Simulation summary

1. Bi2HoIO4 (P4/mmm, tetragonal): r²SCAN hole effective mass in the ab plane 0.50 m_0
2. BiCu2Sc2 (P4/mbm, tetragonal): r²SCAN Sc 3d PDOS at EF (states/eV/Sc atom) 0.50, Cu 3d PDOS at EF (states/eV/Cu atom) 0.050, Bi 6s PDOS at EF (states/eV/Bi atom) 0.010, Bi 6p PDOS at EF (states/eV/Bi atom) 0.089
3. Br6CsGeSb (P312, trigonal): r2SCAN+rVV10 volume per atom 39.9 Å^3/atom
4. B6Ni3Tb2 (Cmmm, orthorhombic): r²SCAN D(EF) 0.31 per eV per atom
5. GaMg3Pt (P2_1/c, monoclinic): r²SCAN volume per atom 18.8 Å^3/atom
6. AgAl2Mg6 (P-62m, hexagonal): r²SCAN bandwidth of hyperbolic dispersion 0.00 eV, average imaginary part of the interband relative permittivity (800–2500 nm) 69
7. Ag4Ba2Ga3Mg (P-4m2, tetragonal): r²SCAN stiffness coefficient c11 69.6 GPa, stiffness coefficient c12 33.8 GPa, stiffness coefficient c13 47.4 GPa, stiffness coefficient c33 50.9 GPa, stiffness coefficient c44 20.8 GPa, stiffness coefficient c66 4.3 GPa
8. Ba2F8In (C2/m, monoclinic): r²SCAN crystal density 5.38 g/cm3
9. BeO3Si (Ibam, orthorhombic): r²SCAN average electron effective mass 0.52 m_0
10. Hf6TiZr (Amm2, orthorhombic): r²SCAN ε1 at 633 nm 2.7, imaginary permittivity ε″ at 633 nm 29
11. B9HgRb2Se9 (P-1, triclinic): r²SCAN avg. Bader vol. (Rb) 31.6 Å^3, avg. Bader vol. (Hg) 29.1 Å^3, avg. Bader vol. (B) 7.4 Å^3, avg. Bader vol. (Se) 37.6 Å^3
12. Cu5LaSi3 (Cmcm, orthorhombic): r²SCAN plasma frequency ωp 3.72 eV, vF,rms 4.58 ×10⁵ m/s, ρ0λ product 17.9 ×10⁻¹⁶ Ω m², minimum plasma frequency 2.89 eV, plasma frequency along the direction where it is highest 4.79 eV, product of resistivity and electron mean free path along the most favourable axis 12.3 ×10⁻¹⁶ Ω m²